Calculated properties

With PBEsol, we obtain for RuAl (CsCl prototype), Σ3 (111)[1-10] symmetric tilt GB, H interstitial (one solute atom per 0.62 nm²) (remark: not checked against measurements) a segregation energy at the most stable site, relative to an interstitial site in bulk RuAl (negative = favourable) of -0.06 eV.